DFT results

With DFT (r2SCAN), we obtain for gallium interstitial in amorphous WO3 (charge +3, mean over cells' lowest sites) (remark: a learned potential made the glass) a Bader charge of Ga of 2.05 e and a total magnetisation of 0.0 μ_B.

Calculations on Li/Hf co-doped zinc-blende GaN (12.5% Li and 25% Hf, as fractions of cation sites) (stress-free, one quasi-random Ga30Hf12Li6N48 cell) with DFT (LDA) (remark: not checked against measurements) yield an E − Ewz of 97.6 meV per formula unit.

With LAK ΔSCF on r2SCAN geometries, we obtain for an In atom (with a share of the trapped electrons; neighbours O at 2.16, 2.18, 2.25, 2.44 and 2.52 Å; nearest metal In at 3.24 Å; 2.05 Å from the defect) at an O vacancy (charge 0; the missing O was bonded to 4 In; nearest metals In at 1.8 Å, In at 2.0 Å, In at 2.4 Å, In at 2.6 Å and In at 3.3 Å) in amorphous indium-gallium oxide (3:1 In:Ga) (remark: not checked against measurements; a learned potential made the glass; it may ionize in a larger cell) an In 3d core-level binding energy shift relative to the In average in the defect-free film of -0.04 eV.

With transition-state theory with Eckart tunneling on r2SCAN-D4//ωB97X-D3(BJ), we obtain for the protolytic elimination of HCl from ZrCl3F + HF to form ZrCl2F2 in the gas phase (remark: the same calculation in ωB97M-V missed its lab check on rates) a log10 of the bimolecular rate constant in cm³/(molecule·s) at 100 °C (high-pressure limit) of -11.0, a log10 of the bimolecular rate constant in cm³/(molecule·s) at 200 °C (high-pressure limit) of -11.4, a log10 of the bimolecular rate constant in cm³/(molecule·s) at 300 °C (high-pressure limit) of -11.6 and a log10 of the bimolecular rate constant in cm³/(molecule·s) at 400 °C (high-pressure limit) of -11.8.

Calculations on the (P_Si–P_Si) defect complex in O4SiZr [I41/amd, #141] (charge +1, spin 1/2, about Cs symmetry, nucleus: Zr with 8 O at 2.18 to 2.37 Å, with the most spin) with r2SCAN on HSE06 geometries (remark: hardly checked against measurements for such a metal; this charge is never the stable one; the orbital term is left out, and may be large; the isotropic part lacks core polarization; in a test radical the isotropic part was over 25% off the all-electron value) yield a Zr-91 spin-dipolar hyperfine constant A_dip (A∥ = A_iso + 2A_dip) of 22.3 MHz.

With r2SCAN on HSE06 geometries, we obtain for the (W_Hf–V_Zr) defect complex in HfO4Zr [Pc, #7] (polar orthorhombic phase, Hf and Zr in alternate (001) planes, charge -1, spin 1/2, about C1 symmetry, nucleus: O with 2 Hf at 2.16 to 2.29 Å, 2 Zr at 2.18 to 2.27 Å and 1 O at 2.22 Å, 2.22 Å from the atom with the most spin) (remark: this charge is never the stable one; in a test radical the isotropic part was over 25% off the all-electron value) a ¹⁷O A_iso of -56.2 MHz and an A_dip(¹⁷O) (A∥ = A_iso + 2A_dip) of -29.7 MHz.

Calculations on Si (Fd-3m) with S on 3.12% of the Si sites (1.5×10²¹ cm⁻³) (periodic array of neutral dopants, at the undoped r2SCAN lattice) with DFT (r2SCAN) (remark: not checked against measurements) yield a calculated strain-only band gap change ΔEg on doping of -0.003 eV.

Calculations on a free-standing 1.17 nm thick (110) film of Nb [Im-3m] (5 atomic layers, with 6.4 H atoms/nm² adsorbed in an ordered layer on the top face, 300 K, current along [1-1-1]) with DFT (r2SCAN) (remark: not checked against measurements) yield a Sharvin conductance per width GSh/W at a Fermi-level offset of -0.2 eV of 19.8 G₀/nm, a Sharvin conductance per width GSh/W at a Fermi-level offset of -0.1 eV of 18.3 G₀/nm, a Sharvin conductance per width GSh/W at a Fermi-level offset of +0.1 eV of 16.5 G₀/nm and a Sharvin conductance per width GSh/W at a Fermi-level offset of +0.2 eV of 16.0 G₀/nm.